Computed values

crystal	system	theory	remark	Si 2p3/2 BE (vs. E_vac of the adsorbate-free surface, one-point calibration to experiment) [eV]	Si 2p3/2 binding energy shift relative to the substrate peak [eV]	Si 2p3/2 XPS shift due to initial-state effects, measured from the substrate's own peak [eV]	final-state contribution to the Si 2p3/2 core-level shift relative to the substrate peak [eV]
Si(100)(2×1) with 0.5 ML NH2 and 0.5 ML H paired on each dimer, with NH2 confined to one side of the row	surface Si atom (bonded to H and 2 Si, and to F of the adsorbate; 1.6 Å below the adsorbate-free surface's top heavy atom) beside reacted F2 (split into 2 × F (on Si)), coverage 0.85 per nm²	r2SCAN ΔSCF on r2SCAN+rVV10 geometries	other products may be lower	104.70	1.45	0.80	0.65